Calculated properties

r2SCAN gives vysotskite (palladium sulfide) in P4<sub>2</sub>/m, No. 84 a theoretical density of 6.61 g/cm³, a formation energy with respect to competing phases of -128 meV atom⁻¹ and a cohesive energy of the solid of 3.99 eV/atom. As measured, it has a density of 6.6 g/cm³ (tetragonal, 298.15 K) and a cohesive energy of 3.8 eV per atom.

r2SCAN predicts that NaBaPO<sub>4</sub> in P3m1, No. 156 has a theoretical density of 4.29 g/cm³, a formation energy with respect to competing phases of -4 meV atom⁻¹ and a cohesive energy of the solid of 5.41 eV/atom. As measured, NaBaPO4 (phase not stated) has a density of 4.27 g/cm³ (Eu-doped).

rev-vdW-DF2 gives SnIBr (tin(II) bromide iodide) in P2<sub>1</sub>/c, No. 14 a theoretical density of 5.18 g/cm³ and a formation energy with respect to competing phases of 20 meV atom⁻¹.

r2SCAN gives LiAgAu2 in P4/mmm a theoretical density of 12.93 g/cm³, a formation energy with respect to competing phases of 1 meV atom⁻¹, a cohesive energy of the solid of 3.15 eV/atom and a DOS at the Fermi level of 0.27 per eV per atom.

r2SCAN gives LiPO<sub>3</sub> (lithium metaphosphate) in Cc, No. 9 a theoretical density of 2.07 g/cm³, a formation energy with respect to competing phases of 16 meV atom⁻¹ and a cohesive energy of the solid of 5.14 eV/atom. When LiPO3 (phase not stated) is measured, the density is 2.461 g/cm³.

r2SCAN+rVV10 predicts that LaCuSb<sub>2</sub> (lanthanum copper antimonide) in Cmcm, No. 63 has a theoretical density of 7.49 g/cm³, a formation energy with respect to competing phases of 104 meV atom⁻¹, a cohesive energy of the solid of 4.23 eV/atom and a DOS at the Fermi level of 0.28 per eV per atom.

optB86b-vdW predicts that ZrBrCl<sub>4</sub> in P-1, No. 2 has a theoretical density of 2.95 g/cm³ and a formation energy with respect to competing phases of 27 meV atom⁻¹.

r2SCAN gives Zr<sub>7</sub>B<sub>10</sub>N<sub>2</sub> in P-3m1, No. 164 a theoretical density of 6.29 g/cm³, a formation energy with respect to competing phases of 74 meV atom⁻¹, a cohesive energy of the solid of 7.03 eV/atom and a DOS at the Fermi level of 0.20 per eV per atom.

r2SCAN predicts that Na<sub>4</sub>TeO<sub>5</sub> in P-1, No. 2 has a theoretical density of 4.10 g/cm³, a formation energy with respect to competing phases of -80 meV atom⁻¹ and a cohesive energy of the solid of 3.78 eV/atom.

r2SCAN+rVV10 predicts that BaNiO3-type barium titanium selenide has a theoretical density of 5.46 g/cm³, a formation energy with respect to competing phases of 5 meV atom⁻¹, a cohesive energy of the solid of 4.82 eV/atom and a DOS at the Fermi level of 0.22 per eV per atom.

r2SCAN+rVV10 gives CsBa<sub>2</sub>I<sub>4</sub>Cl in I4/mcm, No. 140 a theoretical density of 4.73 g/cm³, a formation energy with respect to competing phases of 65 meV atom⁻¹ and a cohesive energy of the solid of 3.71 eV/atom.

rev-vdW-DF2 predicts that Sr<sub>2</sub>Pb<sub>2</sub>Ti<sub>3</sub>O<sub>10</sub> (strontium lead titanium oxide) in Imm2, No. 44 has a theoretical density of 6.70 g/cm³.

rev-vdW-DF2 gives KPtSc2Te6 in R-3m a theoretical density of 6.28 g/cm³, a formation energy with respect to competing phases of 16 meV atom⁻¹ and a DOS at the Fermi level of 0.25 per eV per atom.

r2SCAN+rVV10 gives Bi<sub>2</sub>BrF<sub>5</sub> in Pm, No. 6 a theoretical density of 7.62 g/cm³, a formation energy with respect to competing phases of 67 meV atom⁻¹ and a cohesive energy of the solid of 3.67 eV/atom.

rev-vdW-DF2 predicts that tellurobismuthite (bismuth telluride) has a theoretical density of 7.56 g/cm³ and a formation energy with respect to competing phases of -46 meV atom⁻¹. Experimentally, Bi2Te3 (R-3m) has a density of 7.859 g/cm³ (hexagonal, 298 K).

r2SCAN gives intermetallic Au<sub>2</sub>Pb<sub>3</sub>Bi in P-4m2, No. 115 a theoretical density of 11.91 g/cm³, a formation energy with respect to competing phases of 41 meV atom⁻¹, a cohesive energy of the solid of 2.97 eV/atom and a DOS at the Fermi level of 0.58 per eV per atom.

r2SCAN gives intermetallic YMg in Fd-3m, No. 227 a theoretical density of 3.36 g/cm³, a formation energy with respect to competing phases of 220 meV atom⁻¹, a cohesive energy of the solid of 2.81 eV/atom and a DOS at the Fermi level of 0.99 per eV per atom.

r2SCAN predicts that Sr<sub>2</sub>YSbO<sub>6</sub> in R-3, No. 148 has a theoretical density of 5.68 g/cm³, a formation energy with respect to competing phases of 7 meV atom⁻¹ and a cohesive energy of the solid of 5.67 eV/atom.

r2SCAN gives CaBi<sub>2</sub>Sb<sub>2</sub>O<sub>9</sub> in Fmm2, No. 42 a theoretical density of 7.46 g/cm³, a formation energy with respect to competing phases of 62 meV atom⁻¹ and a cohesive energy of the solid of 4.41 eV/atom.

r2SCAN gives LuAlF<sub>6</sub> (lutetium aluminum fluoride) in Pn-3, No. 201 a theoretical density of 4.49 g/cm³, a formation energy with respect to competing phases of 30 meV atom⁻¹ and a cohesive energy of the solid of 5.75 eV/atom.

r2SCAN gives intermetallic YCdTl<sub>2</sub> in Fm-3m, No. 225 a theoretical density of 9.87 g/cm³, a formation energy with respect to competing phases of 132 meV atom⁻¹, a cohesive energy of the solid of 2.52 eV/atom and a DOS at the Fermi level of 0.42 per eV per atom.

r2SCAN predicts that LaAuAl<sub>4</sub>Ge<sub>2</sub> (lanthanum gold aluminum germanide) in R-3m, No. 166 has a theoretical density of 5.87 g/cm³, a formation energy with respect to competing phases of -12 meV atom⁻¹, a cohesive energy of the solid of 4.23 eV/atom and a DOS at the Fermi level of 0.20 per eV per atom.

r2SCAN+rVV10 gives AgBr<sub>5</sub>Cl<sub>4</sub> in I-4, No. 82 a theoretical density of 3.78 g/cm³, a formation energy with respect to competing phases of 51 meV atom⁻¹ and a cohesive energy of the solid of 1.76 eV/atom.

r2SCAN gives PtGeSe in Pca2<sub>1</sub>, No. 29 a theoretical density of 10.33 g/cm³, a formation energy with respect to competing phases of -187 meV atom⁻¹ and a cohesive energy of the solid of 4.65 eV/atom. In experiments on it, the density is 10.52 g/cm³ (orthorhombic, X-ray density).

LDA predicts that PdGaSi (palladium gallium silicide) in F-43m, No. 216 has a theoretical density of 7.06 g/cm³ and a DOS at the Fermi level of 0.28 per eV per atom.

r2SCAN+rVV10 predicts that Pb<sub>2</sub>Re(CN)<sub>5</sub> in Imm2, No. 44 has a theoretical density of 4.64 g/cm³, a formation energy with respect to competing phases of 303 meV atom⁻¹ and a cohesive energy of the solid of 5.63 eV/atom.

r2SCAN gives ThPtP (thorium platinum phosphide) in P-6m2, No. 187 a theoretical density of 12.40 g/cm³, a formation energy with respect to competing phases of -33 meV atom⁻¹, a cohesive energy of the solid of 6.50 eV/atom and a DOS at the Fermi level of 0.68 per eV per atom.

r2SCAN+rVV10 predicts that Cs3LiHf4S10 in Cm has a theoretical density of 4.85 g/cm³ and a cohesive energy of the solid of 5.22 eV/atom.

r2SCAN+rVV10 predicts that Li<sub>3</sub>LuF<sub>6</sub> (lithium lutetium fluoride) in C2, No. 5 has a theoretical density of 4.44 g/cm³, a formation energy with respect to competing phases of 108 meV atom⁻¹ and a cohesive energy of the solid of 5.08 eV/atom.

r2SCAN predicts that ordered Rb<sub>0.75</sub>Na<sub>0.25</sub>Ge in Cc, No. 9 has a theoretical density of 3.40 g/cm³, a formation energy with respect to competing phases of 28 meV atom⁻¹ and a cohesive energy of the solid of 2.60 eV/atom.

r2SCAN+rVV10 gives Na<sub>2</sub>O<sub>2</sub> (sodium peroxide) in P4<sub>2</sub>/mnm, No. 136 a theoretical density of 2.07 g/cm³ and a cohesive energy of the solid of 3.13 eV/atom. Experimentally, Na2O2 (hexagonal, P-62m) has a density of 2.6 g/cm³.

r2SCAN gives Ca<sub>3</sub>Co<sub>2</sub>O<sub>6</sub> (calcium cobalt oxide) in R-3c, No. 167 a theoretical density of 4.53 g/cm³.